DFT results

Mg4ZnO5 (space group C2/m) was studied in rigid-ion Morse (force field), where its lowest optical phonon at the zone centre (negative if imaginary) equals 162.2 cm⁻¹. A (110) thin film of aluminum (thickness ~10 Å, Ni replacing the outermost Al atoms) was studied in LDA (VWN), where its density of states within about 0.2 eV of the Fermi level equals 0.502 states/eV per atom. A two-dimensional crystal of 3R-niobium disulfide (space group R3m) (layer number N = 1) was studied in rev-vdW-DF2, where its formation energy equals -1.1 eV per atom. A two-dimensional crystal of Ge2Sb2S5 (space group P-3m1) (layer number N = 1) was studied in r2SCAN+rVV10, where its ionization energy equals 5.5 eV. The (110) surface of PdAu (space group P4/nmm) (4.0 Å film) was studied in DFT (PBE), where its density of states within about 0.2 eV of the Fermi level equals 1.263 states/eV per atom. Mg2Cd2HgTe2Se3 (space group P1) was studied in PET-OMat-S+D3(BJ) (machine-learned potential), where its transverse speed of sound in a polycrystal equals 1.554 km/s and its elastic Debye temperature equals 167.6 K. Within DFT-LDA, the (111) surface of alpha′-Ag3In (space group Pm-3m) (4.8 Å film) is found to have a surface energy of 1.0 J/m². A neutral N monovacancy (VN) in cubic indium nitride (32-atom supercell, In-rich conditions) was studied in SCAN (remark: doubtful: it includes the strain energy of another functional's geometry), where its formation energy equals 1.5 eV. Within DFT-LDA, a neutral Ag monovacancy (VAg) (site 4 of 5) in Ag11CuSn4 (space group Fmm2) (supercell size: 32 atoms, reference: pure elements) (remark: doubtful: it includes the strain energy of another functional's geometry) is found to have a formation energy of 0.8 eV. TiTaV2O8 (space group P2/m) was studied in DFT (PBE), where its formation energy equals -2.7 eV per atom. Within MACE-MPA-0 (machine-learned potential), PtNiSi2 (space group Pmc21) is found to have a formation energy of -0.6 eV per atom. The (110) surface of lutetium niobate (space group I41/amd) (t_film = 7.6 Å) was studied in DFT (PBE) (remark: doubtful: it includes the strain energy of another functional's geometry), where its surface energy equals 0.8 J/m².